Simulation summary

decomposition of adsorbed Mo(CO)<sub>2</sub> to adsorbed Mo(CO) and adsorbed CO on Mo(321) with 10.8 preadsorbed N atoms per nm², 1.11 nm² cell; optB88-vdW//rev-vdW-DF2 (remark: the same calculation in rev-vdW-DF2 missed its lab check on clean surfaces' barriers; the surface itself rearranges; the layer rearranges into a lower form than its reference; the layer has a lower arrangement that the search missed; the layer rearranges into a higher form than its reference, and a lower one may exist; the search may have missed a lower arrangement of the layer; only an estimate, as no saddle converged); activation energy of the reverse reaction from the separately adsorbed products: 1.25 eV